First-principles data

transition-state theory on r2SCAN+rVV10 gives the reaction O-H* + HfCl4 → O-HfCl3* + HCl at a full inhibitor layer of aniline (bound by aniline + OH* → C6H6N* + H2O; 4.6 per nm²), less one molecule per cell, on OH-covered m-HfO2(-111) (terminal hydroxyls: 2.3 nm⁻², bridging hydroxyls: 2.3 nm⁻²) (lateral cell area 1.31 nm², under 10 Pa of gas) (remark: not checked against measurements; with estimated vibrations) a log10 of the net rate per site in s⁻¹, ignoring competing reactions (150 °C) of -4.9, a log10 of the net rate per site in s⁻¹, ignoring competing reactions (250 °C) of -4.2 and a log10 of the net rate per site in s⁻¹, ignoring competing reactions (350 °C) of -3.8.

ωB97M-V//r2SCAN+rVV10 predicts that the reaction MoO(OH)(acac)2* + H2 → MoHO(OH)(acac)* + Hacac on AlN(0001), with NH2 on three in four of the top Al atoms and NH3 on the rest, carrying the product of N-H* + MoO2(acac)2 → N-MoO(OH)(acac)2* (simulation cell cross-section 1.00 nm²) (remark: not checked against measurements; the polar slab has an unscreened field; the precursor's own reaction is doubtful) has a reaction energy (from the separated reactants to the adsorbed products) of -0.26 eV, a reaction energy (from the separated reactants to the separated products) of 0.80 eV and a desorption energy of the gaseous product of 1.06 eV.

rev-vdW-DF2//r2SCAN+rVV10 gives the reaction [C6H6N]* + MoCl5 → Cl* + [C6H6N]MoCl4* at a full inhibitor layer of aniline (bound by aniline → C6H6N* + ½ H2; 3.9 per nm²) on pristine Cu(100) (simulation cell cross-section 1.01 nm²) (remark: not checked against measurements; the top may be a constrained point on the way into the layer) a transition-state energy (relative to the separated reactants) of 0.86 eV.

transition-state theory on rev-vdW-DF2//r2SCAN+rVV10 predicts that the reaction O-H* + AlH3(NMe3) → O-AlH2(NMe3)* + H2 (AlH3(NMe3) = trihydrido(trimethylamine)aluminium) at a full inhibitor layer of (dimethylamino)trimethylsilane (bound by SiMe3(NMe2) + H* → SiC3H9* + C2H7N; 2.8 per nm²) on a-SiO2 (4.1 OH/nm²) (lateral cell area 1.45 nm², under 10 Pa of gas) (remark: not checked against measurements; one patch of a glass that a learned potential made; the slab has a lower form; with estimated vibrations) has a log10 of the net rate per site in s⁻¹, ignoring competing reactions (150 °C) of -10.7, a log10 of the net rate per site in s⁻¹, ignoring competing reactions (250 °C) of -8.8 and a log10 of the net rate per site in s⁻¹, ignoring competing reactions (350 °C) of -7.6.

transition-state theory on rev-vdW-DF2//r2SCAN+rVV10 gives the reaction MoF5* + H2 → MoHF4* + HF on TiN(111), with a full layer of O in the places of the next N, and H on one O in three, carrying the product of O-H* + MoF6 → O-MoF5* + HF (0.93 nm² cell, gas at 10 Pa) (remark: not checked against measurements) a Arrhenius activation energy of the reaction from the adsorbed state (250 °C) of 1.52 eV, a log10 of the rate constant of the reaction from the adsorbed state in s⁻¹ (250 °C) of -5.0, a log10 of the reverse rate constant in s⁻¹ (250 °C) of 7.3 and a log10 of the reaction probability per collision (250 °C) of -17.3.

transition-state theory on r2SCAN+rVV10 predicts that tricarbonyl(trimethylenemethane)ruthenium adsorbed on a full inhibitor layer of (dimethylamino)trimethylsilane (bound by SiMe3(NMe2) → SiC3H9* + C2H6N*; 1.1 per nm²) on 0.25 ML O(hcp)/Ru(0001) in the (2×2) phase (lateral cell area 1.76 nm², under 10 Pa of gas) (remark: not checked against measurements; the inhibitors move aside, over an unknown barrier; with estimated vibrations) has a log10 of the equilibrium fractional coverage by the intact molecule, ignoring reactions (250 °C) of 0.0.

transition-state theory on HSE06-D3(BJ)//r2SCAN+rVV10 gives the reaction N-H* + NiCp2 → N-Ni(C5H5)* + CpH (NiCp2 = bis(cyclopentadienyl)nickel) on amorphous Si3N4 with surface densities of 4.3 NH2 and 4.3 NH per nm² (lateral cell area 1.16 nm², under 10 Pa of gas) (remark: r2SCAN+rVV10 missed its lab check on sticking probabilities; a lower path may exist; a spin crossing wasn't calculated; its edge-sharing tetrahedra may be unusually reactive; one patch of a glass that a learned potential made; the slab has a lower form) a Arrhenius activation energy of the reaction from the adsorbed state (250 °C) of 1.65 eV, a log10 of the rate constant of the reaction from the adsorbed state in s⁻¹ (250 °C) of -5.8, a log10 of the reverse rate constant in s⁻¹ (250 °C) of 7.9 and a log10 of the reaction probability per collision (250 °C) of -15.7.

optB88-vdW//r2SCAN+rVV10 predicts that the reaction HfCp(NMe2)3 → Hf(NMe2)3* + C5H5* (HfCp(NMe2)3 = (cyclopentadienyl)tris(dimethylamido)hafnium) on molybdenum (110) surface with an ordered (2×1) oxygen adlayer in three-fold hollows at half-monolayer coverage (simulation cell cross-section 1.12 nm²) (remark: not checked against measurements) has a reaction energy (from the separated reactants to the adsorbed products, with the surface annealed) of -2.21 eV.